compound & symmetry & system & method & remark & result \\
\hline
cubic indium oxide & - & Zn atom occupying an In lattice site paired with a Si atom occupying an In lattice site, charge +1, spin 1/2, on the In site with 6 O at a mean 2.19 Å and the In site with 6 O at a mean 2.19 Å, about C1 symmetry, nucleus: O with 3 In at 2.12 to 2.20 Å and 1 O at 2.23 Å, with the most spin & DD-PBE0 on HSE06 geometries & a lower, rearranged state exists & isotropic ¹⁷O hyperfine coupling a -67.1 MHz; axial ¹⁷O hyperfine coupling b (A∥ = a + 2b) -89.8 MHz; quadrupole coupling eQVzz/h of ¹⁷O -7.53 MHz; net spin on the atom (in its Voronoi cell) 0.565 electrons \\
decomposition of surface-bound MoOF4 to surface-bound MoOF3 and F on Mo(110) with 10.7 coadsorbed Si atoms per nm² & - & periodic surface cell of 1.12 square nanometres & RPBE//rev-vdW-DF2 & it binds differently on the clean surface & energy of the transition state less that on the clean surface, both relative to the gas 1.55 eV \\
bare RuAl(110) & - & surface Al atom (bonded to 6 Ru and 2 Al, and to Ru of the adsorbate; 0.1 Å below the adsorbate-free surface's top heavy atom; one of 2 alike) beside intact adsorbed RuCp2, coverage 1.00 per nm² & PBEsol ΔSCF on r2SCAN+rVV10 geometries & its lab check passed, but had no case like this; partly dissociated, with a bond stretched by over 18%; at best metastable, as a reacted form is lower & core-level Al 2p3/2 binding-energy shift (relative to the substrate's own line) 0.12 eV \\
gaseous WCl4(OiPr)2⁻ & - & doublet, anion of: tetrachlorodiisopropoxotungsten & ωB97X-D3(BJ) & - & zero-point energy 5.534 eV \\
α-cristobalite SiO2(101) with a single-silanol density of 4.9 nm⁻² & - & reaction O-SiH3* + HCOOH → O-SiH2(O2CH)* + H2 (co-reactant's ligand exchange; following O-H* + SiH3(NiPr2) → O-SiH3* + HNiPr2; the grafted Si is bonded to one O of the surface), computational cell spanning 1.63 nm^2 & transition-state theory on HSE06-D3(BJ)//r2SCAN+rVV10 with a CCSD(T) cluster correction & r2SCAN+rVV10 missed its lab check on barriers & log10 of the rate constant of crossing the barrier in s⁻¹ (from the adsorbed state, 300 °C) -1.6; log10 of the rate constant of crossing the barrier in s⁻¹ (from the adsorbed state, 400 °C) 0.3 \\
Sb on Si's site with added H near the interface of nitrided SiO2 on the polar faces of 4H-SiC & - & 3.1 Å into the 4H-SiC from interface 1, the Si face, (0001), of 4H-SiC against nitrided SiO2 & DFT-HSE06 & one site in one model; a metastable level; its depth differs with its charge; this method missed its lab check & transition level above valence band of 4H-SiC (+2/+1) 1.17 eV; transition level above valence band of 4H-SiC (+1/0) 1.02 eV \\
amorphous In-Ga-Zn oxide (In:Ga:Zn = 10:1:1) & - & In atom (neighbours O at 2.10, 2.14, 2.14 and 2.21 Å; H at 1.80 Å; nearest metal In at 3.32 Å; 1.8 Å from the defect) at an O vacancy with one H 3.1 Å away (charge -1; as H on metal; the missing O was bonded to 4 In; the metals nearest to the vacant site are In at 1.7 Å, In at 1.9 Å, In at 2.2 Å, In at 3.1 Å and In at 3.7 Å) & LAK ΔSCF on r2SCAN geometries & not checked against measurements; a learned potential made the glass; it may ionize in a larger cell; metals trap two of the electrons, and in HSE06 such forms are almost never as stable as charge +1; without the cell's charged background, about 0.2 eV higher per unit of positive charge & core-level In 3d binding-energy shift (relative to its element's mean in the defect-free film) 0.15 eV \\
Aurivillius-phase strontium bismuth tantalate & Cmc21 & Er atom occupying a Ta lattice site & DD-RSH-CAM & 4f levels left out & transition level above valence band (0/-2) 1.60 eV; transition level below conduction band (0/-2) 2.83 eV \\